DFT results

| Formula | Symmetry | System | Functional | Remark | Result |
|---|---|---|---|---|---|
| Ti2N | P42/mnm | chlorine trapped by the titanium vacancy, Cl next to 5 Ti and 4 N | r²SCAN+rVV10 on rescaled r²SCAN geometries | not checked against measurements; the lowest interstitial has a host atom off its site, which may take a high barrier to reach; in the undisturbed crystal it would dissolve less, bind to vacancies more strongly and perhaps move faster | binding energy of interstitial Cl to the vacancy (positive if they attract, without zero-point energy) 2.58 eV; binding energy of interstitial Cl to the vacancy (positive if they attract, with zero-point energy from r2SCAN) 2.60 eV |
| hydroxylated m-HfO2(-111) (2.3 terminal OH nm⁻², 2.3 bridging OH nm⁻²) | - | reaction O-Ti(OiPr)3* + H2O → O-Ti(OH)(OiPr)2* + iPrOH (co-reactant's ligand exchange; following O-H* + Ti(OiPr)4 → O-Ti(OiPr)3* + iPrOH; the grafted Ti is bonded to two O of the surface), 1.31 nm² cell | transition-state theory on rev-vdW-DF2//r²SCAN+rVV10 | r2SCAN+rVV10 missed its lab check on barriers; the barrier may be largely the molecule's release from another site | log10 of the rate of crossing the barrier in s⁻¹ (from the gas at 1 Torr, per free site, 300 °C) -1.4; log10 of the rate of crossing the barrier in s⁻¹ (from the gas at 1 Torr, per free site, 400 °C) -0.9; log10 of the rate constant of crossing the barrier in s⁻¹ (from the adsorbed state, 100 °C) -6.1; log10 of the rate constant of crossing the barrier in s⁻¹ (from the adsorbed state, 200 °C) -2.1; log10 of the rate constant of crossing the barrier in s⁻¹ (from the adsorbed state, 300 °C) 0.4; log10 of the rate constant of crossing the barrier in s⁻¹ (from the adsorbed state, 400 °C) 2.3 |
| α-Al2O3 | R-3c | complex of Si incorporated on the Al sublattice and Zr incorporated on the Al sublattice, charge +1, spin 1/2, about C1 symmetry | r²SCAN on HSE06 geometries | this charge is never the stable one | net spin on all the Al atoms 0.04 electrons; net spin on all the O atoms 0.26 electrons; net spin on all the Si atoms 0.01 electrons; net spin on all the Zr atoms 0.68 electrons |
| perovskite BaTiO3:Nd,Al (2 Nd_Ba + 2 Al_Ti per 8 f.u.) | - | one quasi-random cell, stress-free, space group Cm, pseudocubic axes a ≤ b ≤ c, single domain at 0 K and fixed strain | r²SCAN+rVV10 with PBEsol's Born charges and ε∞ | this method missed its lab check; seems to include a switch that may be irreversible; the cell is polar, so this may be a frozen ferroelectric's response | permittivity between fields of ±1 MV/cm (along a) 170; polarization induced by 1 MV/cm (along a, in the stiffer sense) 10.28 μC/cm²; energy density stored at 1 MV/cm (along a, in the stiffer sense) 4.33 J/cm³; polarization induced by 1 MV/cm (along a, in the softer sense) 19.69 μC/cm²; energy density stored at 1 MV/cm (along a, in the softer sense) 4.50 J/cm³ |
| conversion of surface-bound CH3OH to surface-bound CH2OH and one H adatom on Rh(111) with acac preadsorbed at an areal density of 1.9 nm⁻² | - | 1.57 nm² cell, acac: acetylacetonate | RPBE//rev-vdW-DF2 | the barrier may be too high, as the path starts above the reactants' lowest state; any barrier to entering the layer is left out | energy of the transition state relative to the gas-phase reactant 0.75 eV |
| 4H-SiC(0001), with one H on each top Si atom | - | etch step (*C)Si(OH)3 + H2O(g) → *CH + Si(OH)4(g) (H2O breaking the last Si-C back bond; once the site has reacted with 2 H2O), 0.98 nm² cell | transition-state theory on HSE06-D3(BJ)//r²SCAN+rVV10 with a ωB97M-V cluster correction | r2SCAN+rVV10 missed its lab check on barriers; on the hexagonally stacked one of this polytype's two terraces | log10 of the rate of crossing the barrier in s⁻¹ (from the gas at 1 Torr, per free site, 25 °C) -18.1; log10 of the rate of crossing the barrier in s⁻¹ (from the gas at 1 Torr, per free site, 250 °C) -9.4; log10 of the rate of crossing the barrier in s⁻¹ (from the gas at 1 Torr, per free site, 600 °C) -4.7; log10 of the rate constant of crossing the barrier in s⁻¹ (from the adsorbed state, 25 °C) -15.5; log10 of the rate constant of crossing the barrier in s⁻¹ (from the adsorbed state, 250 °C) -3.5; log10 of the rate constant of crossing the barrier in s⁻¹ (from the adsorbed state, 600 °C) 2.8 |
| reaction Ru(C6H6)(chd)* → Ru(chd)* + C6H6* on Ru(10-15) | - | chd: 1,3-cyclohexadiene | harmonic transition-state theory on rev-vdW-DF2 | this method missed its lab check on barriers; an adsorbate's ring lies on the surface, and has nearly left its metal; no saddle, as the path falls straight to the products | log10 of the forward rate constant in s⁻¹ (200 °C) 12.2; log10 of the forward rate constant in s⁻¹ (300 °C) 12.4; log10 of the forward rate constant in s⁻¹ (400 °C) 12.5 |
| β-Si3N4(0001) slab with 6.0 NH2 and 6.0 NH surface sites per nm² | - | reaction Si-N-H* + TaCl5 → Si-N-TaCl4* + HCl (next cycle's ligand exchange; following N-H* + SiCl4 → N-SiCl3* + HCl and then N-SiCl3* + NH3 → N-SiCl2(NH2)* + HCl and then N-SiCl2(NH2)* + NH3 → N-SiCl(NH2)2* + HCl and then N-SiCl(NH2)2* + NH3 → N-Si(NH2)3* + HCl; the grafted Si is bonded to one NH of the surface), 1.50 nm² cell | HSE06-D3(BJ)//r²SCAN+rVV10 | r2SCAN+rVV10 missed its lab check on barriers; a higher saddle may lie on the way | activation barrier (from the adsorbed state) 1.04 eV; transition-state energy (relative to the separated reactants) -0.88 eV; reverse barrier (from an intermediate) 0.41 eV; overall barrier (largest rise from any state to a later one, desorption included) 1.12 eV |
| clean In0.5Ga0.5As(110) slab | - | C atom (bonded to H and 2 C; one of 3 alike) of intact adsorbed pyridine, coverage 0.69 per nm² | PBEsol ΔSCF on r²SCAN+rVV10 geometries | its lab check passed, but had no case like this; the alloy is an ordered stand-in; less sure, as electrons probably drifted into a level that the hole pulls down | core-level C 1s binding energy (from the vacuum level of the adsorbate-free surface, calibrated to one measured line) 290.29 eV |
| diamond cubic Si | Fd-3m | complex of a substitutional Ge atom and a Cu interstitial, charge 0, spin 1/2, about C2v symmetry, nucleus: Ge with 4 Si at 2.39 to 2.44 Å and 1 Cu at 2.79 Å, part of the defect, 2.79 Å from the atom with the most spin | HSE06 | probably depends on the cell's size; the isotropic part lacks core polarization | isotropic ⁷³Ge hyperfine coupling a -17.5 MHz; axial ⁷³Ge hyperfine coupling b (A∥ = a + 2b) -0.11 MHz |
| a single Y adatom on Zn(0001) | - | - | r²SCAN+rVV10 | this method missed its lab check on barriers | hopping diffusion barrier in the easiest direction 0.536 eV |
| elementary step IrCl* → Ir* + Cl* on Ir(111) in the presence of 3.9 preadsorbed N* per nm² | - | 1.03 nm² cell | r²SCAN+rVV10//rev-vdW-DF2 | the same calculation in rev-vdW-DF2 missed its lab check on clean surfaces' barriers | activation barrier from the adsorbed reactant 1.39 eV; reverse activation barrier from the separately adsorbed products 0.37 eV; energy of the transition state less that on the clean surface, both relative to the gas 0.89 eV |
| silylated SiO2 (α-cristobalite, (101) face) with 2.4 –OSi(CH₃)₃ and 2.4 residual OH per nm² | - | O atom (in a molecule with no bond to the surface; bonded to C; accepting an H bond from O) of intact adsorbed tBuCOOH, coverage 0.61 per nm² | HSE06 ΔSCF on r²SCAN+rVV10 geometries | its lab check passed, but had no case like this; one of several forms of this termination; at best metastable, as a reacted form is lower | core-level O 1s binding energy (from the vacuum level of the adsorbate-free surface, calibrated to one measured line) 536.91 eV; core-level O 1s binding-energy shift (relative to the substrate's own line) -0.31 eV |
| homogeneous gas-phase protolytic reaction between TiH3Cl and H2 producing TiH4 and HCl | - | - | r²SCAN-D4//ωB97X-D3(BJ) | the same calculation in ωB97M-V missed its lab check on transition metals' reaction enthalpies | reaction enthalpy at 298 K 216.1 kJ/mol |
| reaction Ni(tmeda)(C2H5)Cl* → Ni(tmeda)(C2H4)Cl* + H* on Al-terminated NiAl(100) | - | tmeda: tetramethylethylenediamine | r²SCAN+rVV10//rev-vdW-DF2 | this method puts whole depositions too far uphill; a bond is so stretched that an adsorbate may be little more than its pieces; a pose with a barely broken bond is lower | reaction energy (each species adsorbed separately) -1.16 eV |
| formation of [Sn(C6H4O2)2]²⁻ from [Sn(C6H4O2)(H2O)2] and C6H4O2²⁻ with release of 2 H2O in aqueous solution | - | ligand, in any protonation state: catecholate | LC-ωPBE-D3(BJ)/SMD//B3LYP-D4 with no outer waters | the same calculation in ωB97M-V/SMD missed its lab check; the method's mean absolute error on like measurements is 10.4 log units | log10 of the binding constant at 25 °C 20.5 |
| gas-phase reaction InMe2(SiCl3) → InMe2 + SiCl3 | - | - | a collision-limit estimate on ωB97M(2)//PBE0-D3(BJ) | not checked against measurements | log10 of an upper bound on the high-pressure rate constant in s⁻¹ (200 °C) -11.7; log10 of an upper bound on the high-pressure rate constant in s⁻¹ (300 °C) -6.3; log10 of an upper bound on the high-pressure rate constant in s⁻¹ (400 °C) -2.5 |
| Mo(NH3)P(PF3)2 adsorbed on Mo/N-terminated β-Mo2N(001) | - | - | rev-vdW-DF2 | - | net Bader charge on the adsorbate -0.98 e; work function change on adsorption (one adsorbate per 1.62 nm²) -0.04 eV; highest harmonic wavenumber of the adsorbate 3455 cm-1 |
| H interstitial in amorphous In-Ga-O (In:Ga = 1:2) | - | 180-atom sample no. 6 | HSE06 (relaxed in HSE06) + transition-state theory with r²SCAN prefactors | a learned potential made the glass; the activation energy is too high, to judge by measurements | log10 of the diffusivity's Arrhenius prefactor in cm²/s (charge +1, 100 to 400 °C) -1.9 |
| alpha-SnO | - | complex of F incorporated on the O sublattice and a Sn vacancy, charge -1 | r2SCAN | - | Bader charge of O (mean over 2 atoms 2.4 Å from the defect's centre) -1.28 e; Bader charge of Sn (mean over 2 atoms 2.8 Å from the defect's centre) 1.33 e; Bader charge of Sn (one atom 3.0 Å from the defect's centre) 1.33 e; Bader charge of O (one atom 3.1 Å from the defect's centre) -1.28 e; Bader charge of O (mean over 2 atoms 3.4 Å from the defect's centre) -1.31 e; Bader charge of Sn (mean over 3 atoms 3.8 Å from the defect's centre) 1.32 e |
| one Cl atom on a free-standing trigonal-prismatic (1H) WSe2 monolayer with one missing Se in each face at the closest possible spacing | - | - | rev-vdW-DF2 on r²SCAN+rVV10 geometries | barely checked against measurements | binding energy (at its deepest site, against the free atom, positive if bound) 3.22 eV; energy relative to ½ Cl2 (at its deepest site) -1.80 eV; energy relative to an adatom on the pristine sheet (at its deepest site) -2.06 eV |
| Al4Sb3As | P-43m | Ir incorporated on the Al sublattice, an ordered alloy, in the growth that favours it most, with chemical potentials relative to the elements of -1.59 eV for Ir and -0.48 eV for Al | r²SCAN+rVV10 with HSE06 band edges | a lower state may be missing; not checked against measurements | formation energy with Fermi level at valence band top (charge +1) 2.93 eV; formation energy with Fermi level at valence band top (charge 0) 3.45 eV; formation energy with Fermi level in mid gap 3.45 eV |
| zinc-blende InP | F-43m | complex of Be incorporated on the In sublattice and O incorporated on the P sublattice, charge +2, Cs symmetry, local vibrational mode: the 3rd highest of 8 found about its light atoms, an asymmetric P-Be-P stretch | RPBE at r²SCAN's lattice | - | harmonic wavenumber (64-site cell, one k-point) 599 cm-1 |
| interstitial H near the amorphous SiO2/β-Ga2O3(-201) interface | - | 1.6 Å into the amorphous SiO2 from interface 2, bonded to 1 O at charge +1, bonded to 1 Ga at charge -1 | HSE06 | one site in one model; the H stays a proton, with its electrons on the stack's own atoms; this method missed its lab check | isotropic Ga-69 hyperfine coupling of the atom with the most spin (charge state 0) 2412.0 MHz |
| amorphous Ga-Zn oxide (Ga:Zn = 2:1) | - | O atom (bonded to 2 Ga and 1 Zn; 3.00 Å from the defect) at an O vacancy (charge 0; the missing O was bonded to 3 Ga; nearest metals Ga at 1.4 Å, Ga at 1.6 Å, Ga at 2.0 Å, Zn at 3.4 Å and Ga at 3.5 Å) | r2SCAN | such values missed their lab check; a learned potential made the glass | quadrupole coupling C_Q of ¹⁷O 6.05 MHz; field-gradient asymmetry η 0.12 |
| aqueous-phase oxidation of GeH(SiH3)2-SiH3 (a model cluster for SiGe) with H2SO5 at the Ge-Si bond | - | 3 further explicit waters, etchant at 1 mol/L, its parts already together, one-step oxidation | ωB97M-V/C-PCM//B3LYP-D4 | this method missed its lab check | Gibbs energy of the reactant complex relative to the separated reactants (25 °C) 40.1 kJ/mol; Gibbs energy of the product complex relative to the separated reactants (25 °C) -403.6 kJ/mol |
| HF/HCl-induced Si–N scission in Si(CH3)(OH)2-NHSiH3 (a cluster mimicking SiCN) in aqueous medium | - | 3 further explicit waters, etchant at 1 mol/L, its parts already together, associative path | PBE0-D3(BJ)/SMD//B3LYP-D4 | this method missed its lab check; in ωB97M-V/SMD it lies below a neighboring minimum, so is no barrier from that side | Gibbs energy of the second transition state relative to the separated reactants (Si-N breaks, 25 °C) -5.5 kJ/mol |
| an adatom of Ni on the Se face on free-standing monolayer WSSe (Janus 2H) | - | - | HSE06 | not checked against measurements | binding energy of the free neutral atom to the sheet (positive if bound) 1.24 eV |
| cleavage of the Al–As bond by HCl in water for the AlCl2(H2O)-AsH2 cluster model of AlAs | - | 3 further explicit waters, etchant at 1 mol/L, its parts already together, a path on which the metal first binds the new group | r²SCAN-D4/SMD//B3LYP-D4 | this method missed its lab check; the change with temperature is unreliable; the metal has fewer neighbors than in many solids, so may react far more easily than its film; the metal may hold too few waters; ωB97M-V's barriers on metals are below measured ones | log10 of the Eyring rate per bond in s⁻¹ (80 °C, 1 mol/L of preassociated etchant) 5.5 |
| Y/Cl co-substituted polar orthorhombic Hf0.5Zr0.5O2, Y at 6.25% of the cation sublattice and Cl at 3.12% of the anion sublattice | - | stress-free, one quasi-random Hf15Zr15Y2O62Cl2 cell | PBEsol | not checked against measurements | Hill bulk modulus 195 GPa; Hill shear modulus 100 GPa |
| GaN(10-10) bearing one F on each top Ga and one H on each top N, with 6.1 × 10¹⁴ N cm⁻² replaced by 3 F each | - | 0.99 nm² cell | r²SCAN+rVV10 | - | mean Bader charge before the modification (lifted surface Ga bonded to 4 F of the added atoms) 1.80 e; mean Bader charge after the modification (lifted surface Ga bonded to 4 F of the added atoms) 2.08 e; mean length of the intact back bonds to N before the modification (lifted surface Ga bonded to 4 F of the added atoms) 1.939 Å; mean length of the intact back bonds to N after the modification (lifted surface Ga bonded to 4 F of the added atoms) 1.937 Å |
| clean GaAs(110) slab | - | surface Ga atom (bonded to 3 As, and to O of the adsorbate; 0.4 Å below the adsorbate-free surface's top heavy atom) beside intact adsorbed hexafluoroacetylacetone (enol), coverage 0.74 per nm² | r²SCAN on r²SCAN+rVV10 geometries | - | Bader charge of Ga (ground state) 0.99 e; Bader charge of Ga (with the core hole, counting its charge) 1.01 e |